How well do first-principles methods describe ZrP2O7 (Pa-3)?

### Young's modulus
| source | value | notes |
|---|---|---|
| r2SCAN | 136 GPa | calculated |
| measured | 87 GPa | ceramic, about 96% dense, pressureless sintered |

### Shear modulus
| source | value | notes |
|---|---|---|
| r2SCAN | 51 GPa | calculated |
| measured | 35 GPa | ceramic, about 96% dense, pressureless sintered |

### Density
| source | value | notes |
|---|---|---|
| r2SCAN | 2.9 g/cm³ | calculated |
| measured | 3.195 g/cm³ | X-ray |
| measured | 3.135 g/cm³ | cubic |